| formula | space group | functional | enthalpy of formation [eV atom⁻¹] |
|---|---|---|---|
| Au2 In1 Zr3 | P4/mmm | r2SCAN meta-GGA | -0.51 |